DFT results

[DFT (r2SCAN)] orthorhombic ZnRhTb (Pnma, orthorhombic): volume = 19 Å³ per atom
[hybrid DFT (HSE06)] tetragonal BeK2GeSe4 (I-4, tetragonal): calculated band gap = 2.9 eV
[r2SCAN+rVV10] triclinic C16H9NO2S (P-1, triclinic): volume = 11 Å³ per atom
[r2SCAN+rVV10] Tl3TiCl7 (Cm): mean Bader basin volume (Tl) = 31.5 Å³, mean Bader basin volume (Ti) = 8.3 Å³, mean Bader basin volume (Cl) = 29.9 Å³